Within the study of doping limits (r2SCAN, against HSE06's band edges), orthorhombic MgAl2GeP4 (space group Pmn21) is found to have a p-type doping limit above the valence-band top of 0.86 eV, a n-type doping limit below the conduction-band bottom of 0.49 eV and a lower doping limit of 0.49 eV.
orthorhombic SiC (space group Pnma) was studied in the study of doping limits (r2SCAN, against HSE06's band edges), where its p-type doping limit above the valence-band top equals -0.55 eV and its n-type doping limit below the conduction-band bottom equals -0.83 eV.
Within the study of doping limits (r2SCAN, against HSE06's band edges), tetragonal As2O5 is found to have a p-type doping limit above the valence-band top of 1.49 eV.
Within the study of doping limits (r2SCAN, against HSE06's band edges), hexagonal ScAl3C3 (space group P63/mmc) is found to have a p-type doping limit above the valence-band top of -0.22 eV and a n-type doping limit below the conduction-band bottom of -0.94 eV.
tetragonal Ca2CuAlO4 (space group P4/mmm) was studied in the study of doping limits (r2SCAN, against HSE06's band edges), where its p-type doping limit above the valence-band top equals 0.65 eV.
Within the study of doping limits (r2SCAN+rVV10, against HSE06's band edges), GaTe (space group R-3m) is found to have a p-type doping limit above the valence-band top of -1.28 eV and a n-type doping limit below the conduction-band bottom of -0.32 eV.
orthorhombic BaCuScSe3 (space group Cmcm) was studied in the study of doping limits (r2SCAN, against HSE06's band edges), where its p-type doping limit above the valence-band top equals -0.63 eV and its n-type doping limit below the conduction-band bottom equals 0.40 eV.
Within the study of doping limits (r2SCAN, against HSE06's band edges), orthorhombic ZnIn2TiO6 (space group Ibca) is found to have a p-type doping limit above the valence-band top of 2.19 eV and a n-type doping limit below the conduction-band bottom of 1.24 eV.
Within the study of doping limits (r2SCAN+rVV10, against HSE06's band edges), tetragonal SnGe4 (space group I41/a) is found to have a p-type doping limit above the valence-band top of -1.51 eV and a n-type doping limit below the conduction-band bottom of -0.57 eV.
Within the study of doping limits (r2SCAN+rVV10, against HSE06's band edges), MgHg2Te3 (space group P3m1) is found to have a p-type doping limit above the valence-band top of -0.09 eV and a n-type doping limit below the conduction-band bottom of -0.41 eV.
cubic ZnS was studied in the study of doping limits (r2SCAN, against HSE06's band edges), where its p-type doping limit above the valence-band top equals -0.38 eV and its n-type doping limit below the conduction-band bottom equals 0.12 eV.
YCuS2 (space group Pnma) was studied in the study of doping limits (r2SCAN, against HSE06's band edges), where its p-type doping limit above the valence-band top equals 0.49 eV and its n-type doping limit below the conduction-band bottom equals 1.24 eV.